Calculated properties

Formula & Symmetry & Theory & Remark & Result \\
\hline
YMgPt6 & P4/mmm, No. 123 & r2SCAN meta-GGA & - & unscreened plasma frequency 4.82 eV; rms electron group velocity at EF 4.07 ×10⁵ m/s; electrical resistivity times electron MFP 9.50 ×10⁻¹⁶ Ω m²; ωp,min 4.29 eV; highest plasma frequency ωp in any direction 5.06 eV; product of resistivity and electron mean free path along the most favourable axis 8.80 ×10⁻¹⁶ Ω m² \\
melilite Sr2CoSi2O7 & - & HSE06 hybrid DFT & - & calculated min. direct gap 4.59 eV \\
Mg2AgAl & Pmmm & r2SCAN meta-GGA & - & unscreened plasma frequency 7.67 eV; rms electron group velocity at EF 11.5 ×10⁵ m/s; electrical resistivity times electron MFP 10.0 ×10⁻¹⁶ Ω m²; ωp,min 7.23 eV; highest plasma frequency ωp in any direction 8.46 eV; product of resistivity and electron mean free path along the most favourable axis 8.34 ×10⁻¹⁶ Ω m² \\
HfZr2Pd & P4/mmm, No. 123 & r2SCAN meta-GGA & - & principal component of the electric field gradient at the hafnium site 17.4 ×10²¹ V/m²; η of the EFG at Hf 0.00; magnitude of CQ(Hf) 1419 MHz; highest ν_NQR(Hf) 304 MHz; principal component of the electric field gradient at the zirconium site 0.69 ×10²¹ V/m²; η of the EFG at Zr 0.00 \\
LiTbO2 & Pnma & HSE06 hybrid DFT & 4f levels left out & calculated min. direct gap 6.25 eV \\
Sr2MgCu3Sb4 & P-4m2, No. 115 & r2SCAN meta-GGA & - & reflectivity at 450 nm 46 %; reflectivity at 550 nm 40 %; reflectivity at 633 nm 35 %; reflectivity at 650 nm 35 % \\
Sr2AlHO3 & I4mm, No. 107 & r2SCAN meta-GGA & - & closest Al–O contact distance 1.85 Å; closest Al–H contact distance 2.38 Å; closest Sr–H contact distance 2.49 Å; closest Sr–O contact distance 2.53 Å \\
CaPd4Al3 & R-3m, No. 166 & r2SCAN meta-GGA & - & ratio of absorption cross-section to particle volume for a small sphere suspended in water at wavelengths of 400 to 700 nm 35 μm²/μm³; ratio of absorption cross-section to particle volume for a small sphere suspended in water at wavelengths of 700 to 1350 nm 4.5 μm²/μm³ \\